Q: What does LDA give for Co2PtNi2 [R-3m] (remark: doubtful: it includes the strain energy of another functional's geometry)?
A: The E_f is 0.11 eV atom⁻¹.

Q: What does r²SCAN give for orthorhombic MnPt4Zn3 [#47]?
A: The E_f is -0.65 eV atom⁻¹.

Task: estimate the GGA-PBEsol result for hexagonal La3PdSn3Ge2 [#189].
Answer: E_f -0.81 eV atom⁻¹

Q: What does r²SCAN give for tetragonal Y2PdGe2 [#127]?
A: The E_f is -0.97 eV atom⁻¹.

Task: estimate the PET-OMat-S (machine-learned potential) result for Ba3SrNi2H8 [Amm2].
Answer: E_f -0.36 eV atom⁻¹

Q: What does GGA-PBEsol give for trigonal SrAu2AgAl2 [#164]?
A: The E_f is -0.54 eV atom⁻¹.

Task: estimate the r²SCAN result for orthorhombic ordered PtGe0.5Si0.5 [#26].
Answer: E_f -0.57 eV atom⁻¹

Q: What does RPA@r²SCAN give for cubic CoIn4 [#221]?
A: The E_f is 0.08 eV atom⁻¹.

Task: estimate the r²SCAN+D3(BJ)+SOC result for monoclinic RbZnI3 [#12] (remark: doubtful: it includes the strain energy of another functional's geometry).
Answer: E_f -1.31 eV atom⁻¹

Task: estimate the r²SCAN result for monoclinic SrPt2In2 [#11].
Answer: E_f -0.81 eV atom⁻¹

Task: estimate the r²SCAN+D3(BJ) result for monoclinic Bi3SbS2Se2Te2 [#6].
Answer: E_f -0.34 eV atom⁻¹

Q: What does HSE06 give for monoclinic In3Al3GaP2As5 [#8]?
A: The E_f is -0.48 eV atom⁻¹.

Task: estimate the PET-OMat-S+D3(BJ) (machine-learned potential) result for Na3LiC4N4 [Pm] (remark: doubtful: it relaxed to a cell whose proportions differ from the given one's by over 8%).
Answer: E_f -0.24 eV atom⁻¹

Task: estimate the SevenNet-l3i5 (machine-learned potential) result for monoclinic BaCuBSe3 [#12].
Answer: E_f -0.77 eV atom⁻¹

Q: What does r²SCAN+rVV10 give for Sn3Cl8 [P21/c]?
A: The E_f is -1.18 eV atom⁻¹.

Task: estimate the optPBE-vdW result for tetragonal PbTe3 [#129].
Answer: E_f -0.14 eV atom⁻¹

Q: What does rev-vdW-DF2 give for rhombohedral Sb2S2Te [#166]?
A: The E_f is -0.22 eV atom⁻¹.

Q: What does LDA give for trigonal diantimony tritelluride (Sb2Te3) [#164] (remark: doubtful: it includes the strain energy of another functional's geometry)?
A: The E_f is -0.09 eV atom⁻¹.
In experiments on Sb2Te3 (rhombohedral, R-3m), the formation enthalpy is -56.5 kJ/mol (298 K).

Q: What does r²SCAN+rVV10 give for Mo4Cr3 [I4/mmm]?
A: The E_f is 0.19 eV atom⁻¹.

Task: estimate the HSE06 result for orthorhombic Hf4Fe4Ir2Rh2AlIn3 [#42].
Answer: E_f -0.43 eV atom⁻¹

Task: estimate the r²SCAN result for tetragonal Ca4LaSe5 [#139].
Answer: E_f -2.29 eV atom⁻¹

Q: What does OFR2 give for tetragonal Sr4Ag6AlGaSn8 [#121] (remark: doubtful: it includes the strain energy of another functional's geometry)?
A: The E_f is -0.39 eV atom⁻¹.

Q: What does r²SCAN give for trigonal Hf4Sb2AsP [#164]?
A: The E_f is -1.01 eV atom⁻¹.

Task: estimate the r²SCAN result for Ag2ClBr [I-42d].
Answer: E_f -0.54 eV atom⁻¹

Q: What does r²SCAN give for Ti3Cu2Ga [P4/mmm]?
A: The E_f is -0.22 eV atom⁻¹.

Q: What does HSE06 give for VSn2O6 [C2/m]?
A: The E_f is -1.90 eV atom⁻¹.

Q: What does HSE06 give for monoclinic Y2Au2Zn2Hg [#12]?
A: The E_f is -0.63 eV atom⁻¹.

Task: estimate the GGA-PBEsol result for trigonal MnRh3Ga2 [#164].
Answer: E_f -0.59 eV atom⁻¹

Q: What does MACE-MPA-0 (machine-learned potential) give for orthorhombic Y6Rh5Ga [#71]?
A: The E_f is -0.80 eV atom⁻¹.

Task: estimate the SevenNet-0 (machine-learned potential) result for orthorhombic Cr3CN [#63].
Answer: E_f -0.40 eV atom⁻¹

Q: What does PET-MAD-S 1.6 (machine-learned potential) give for monoclinic Ir3Rh3Al8 [#6]?
A: The E_f is -0.93 eV atom⁻¹.

Task: estimate the r²SCAN+rVV10 result for hexagonal B6P5N [#189].
Answer: E_f -0.14 eV atom⁻¹